Crystal, Case, Theory, Remark, "Modification-induced vacuum level shift, measured against the potential deep inside the slab [eV]"
"α-quartz SiO2(0001) with 9.7 nm⁻² geminal silanols, after Cl substitution of 9.7 nm⁻² OH", 1.44 nm² cell, RPBE//r2SCAN+rVV10, "a rebuilt layer, which a real surface needn't reach", 0.47
"GaN(10-10) passivated by one OH on each outermost Ga and one H on each outermost N, after replacing 4.1 OH per nm² by F", 0.99 nm² cell, HSE06//r2SCAN+rVV10, -, 1.04
"H-terminated Ge(100)-(2×1), one H per dimer atom, after substituting F for 0.8 H per nm²", 1.28 nm² cell, RPBE//r2SCAN+rVV10, r2SCAN+rVV10 missed its lab check on level shifts, 0.28
"Br/Si0.5Ge0.5(100)-p(2×2) (buckled dimers) at 9.8 Br nm⁻², from the clean surface", 1.23 nm² cell, RPBE//r2SCAN+rVV10, "a rebuilt layer, which a real surface needn't reach; one random arrangement of the alloy; r2SCAN+rVV10 missed its lab check on level shifts", 0.42
wurtzite-structure ZnO (10-10) facet taken from the bare state to a surface loading of 11.9 H atoms per nm², 1.34 nm² cell, r2SCAN+rVV10, "a rebuilt layer, which a real surface needn't reach", -1.10
"4H-SiC(000-1), with one H on each top C atom, after replacing 3.1 H per nm² by Cl", 0.98 nm² cell, HSE06//r2SCAN+rVV10, on the hexagonally stacked one of this polytype's two terraces; r2SCAN+rVV10 missed its lab check on level shifts, 1.29
"β-Si3N4(10-10) with 4.5 NH2 per nm² and 4.5 NH per nm², after exchanging 0.8 NH2 per nm² for Br", 1.32 nm² cell, HSE06//r2SCAN+rVV10, -, 0.40